{"formula": "Fe3Si", "sg": "Fm-3m", "case": "+2.4% uniaxial strain along [001]", "xc": "DFT (LDA)", "calculated band gap [eV]": 0.00, "measured": "unstrained Fe3Si (Fm-3m): band gap 0 eV (metallic, no gap)"}
{"formula": "Mn₇CuO₈", "sg": "P4/mmm, No. 123", "xc": "HISS", "remark": "not the ground state", "calculated band gap [eV]": 0.00}
{"formula": "Cs₂ReF₆", "sg": "P3̄m1, No. 164", "case": "biaxially strained by -1.5% in the (0001) plane", "xc": "DFT-r2SCAN", "calculated band gap [eV]": 2.62}
{"formula": "MgAl₂SnO₆", "sg": "P3̄m1, No. 164", "xc": "HSE06+D3", "calculated band gap [eV]": 1.65}
{"formula": "NbPt₃S₃Se₅", "sg": "P3m1, No. 156", "xc": "optB86b-vdW", "calculated band gap [eV]": 0.00}
{"formula": "Tl₂CdTiS₄", "sg": "I4̄2m, No. 121", "xc": "DFT-HSE06", "calculated band gap [eV]": 1.99}
{"formula": "ZrAs2O6F2", "sg": "P-3m1", "case": "+2.4% uniaxial strain along [0001]", "xc": "HSE06+D3", "calculated band gap [eV]": 5.90}
{"formula": "MgTeMoO6", "sg": "P21212", "case": "+3% biaxial strain in the (001) plane", "xc": "DFT-HSE06", "calculated band gap [eV]": 4.24}